Calculations on Cu₂GeO₃ in Amm2 with hybrid DFT (HSE06) yield a calculated bandgap of 1.89 eV. With hybrid DFT (HSE06), we obtain for Rb7NbBi2Sb2 in Pmn21 a calculated bandgap of 1.29 eV. With DD-r2SCANH with spin-orbit coupling, we obtain for Be₂GeS₄ in I4̄ a calculated bandgap of 3.33 eV. With DFT (r2SCAN), we obtain for Fe2VAl in P4/mmm a calculated bandgap of 0.00 eV. With hybrid DFT (HSE06), we obtain for LaNbO3(TeO3) in P-1 a calculated bandgap of 4.93 eV. Calculations on ZrMo₆S₈ in P1 with hybrid DFT (HSE06) yield a calculated bandgap of 1.10 eV. With r2SCAN+rVV10, we obtain for Tl₃InNb₄O₈F₈ in P1 a calculated bandgap of 2.80 eV. With hybrid DFT (HSE06), we obtain for Cu3PO4 in P-3m1 a calculated bandgap of 1.88 eV. Calculations on CuPdO₃ in P1̄ with r2SCAN+U yield a calculated bandgap of 1.08 eV. With DFT (r2SCAN), we obtain for Ti₂V₅C₄N₃ in R3̄m a calculated bandgap of 0.00 eV. With DFT (r2SCAN), we obtain for BaGa₁₂O₁₉ in P6₃mc a calculated bandgap of 3.00 eV. With DD-RSH-CAM with spin-orbit coupling, we obtain for brannerite-type CdV₂O₆ in C2/m a calculated bandgap of 4.63 eV. Calculations on TiBeB in Imma with DFT (r2SCAN) yield a calculated bandgap of 0.00 eV. Calculations on SiTeSe in P2₁/c with hybrid DFT (HSE06) yield a calculated bandgap of 2.14 eV. Calculations on Rb3Li4Mg4H5F10 in Amm2 with r2SCAN+rVV10 yield a calculated bandgap of 5.65 eV. With DFT (r2SCAN), we obtain for Hf₂RhIr in Cmcm a calculated bandgap of 0.00 eV. Calculations on HgSnF6 in P-1 with DD-r2SCANH with spin-orbit coupling yield a calculated bandgap of 6.49 eV. Calculations on HgSbO₃ in C2/m with hybrid DFT (HSE06) yield a calculated bandgap of 1.98 eV. With hybrid DFT (HSE06), we obtain for MgBeMn₂Ga₄Mo₃O₁₆ in P6₃mc a calculated bandgap of 2.62 eV. With hybrid DFT (HSE06), we obtain for ScMo2S4Cl3 in P312 a calculated bandgap of 2.07 eV. Calculations on Ag₂TaNbO₆ in R3 with hybrid DFT (HSE06) yield a calculated bandgap of 3.29 eV. With hybrid DFT (HSE06), we obtain for VP₂ in C2/m a calculated bandgap of 0.00 eV. With HSE06+D3, we obtain for InGeSe in P3̄m1 a calculated bandgap of 0.96 eV. With DFT (r2SCAN), we obtain for CsRbIr₂Ta₂O₁₂ in Imm2 a calculated bandgap of 0.39 eV.